When RuO(Me-amd)* → Ru(Me-amd)* + O* on Ru(10-11) (Me-amd: N,N'-dimethylacetamidinate) is calculated with RPBE//rev-vdW-DF2, the activation barrier from the adsorbed reactant is 0.31 eV.